Calculations on Sc2SbTe in No. 166 with DFT-HSE06 yield a calculated band gap of 0.0 eV.
With DFT-r2SCAN, we obtain for In2Ga3P4Sb in No. 160 (-4.5% uniaxial strain along [11-20], other dimensions held) a calculated band gap of 0.0 eV.
Calculations on BeCd3SeTe3 in Amm2 (on the lattice of BeZn3SeTe3) with DFT-HSE06 yield a calculated band gap of 2.3 eV.
With DFT (LDA), we obtain for Hg3ZnSTe3 in No. 160 (+5.4% shear strain between [11-20] and [0001]) (remark: doubtful: the gap is so narrow that the bands may be crossed or inverted) a calculated band gap of 0.1 eV.
Calculations on Cu3Si in Fm-3m with DFT-HSE06 yield a calculated band gap of 0.0 eV.
With vdW-DF2, we obtain for Ca4Ga3Ge in Pmm2 a calculated band gap of 0.0 eV.
Calculations on Rh2Cd3 in No. 164 with HSE12s yield a calculated band gap of 0.0 eV.
With BEEF-vdW, we obtain for HgPbZnCdS4 in No. 8 a calculated band gap of 1.1 eV.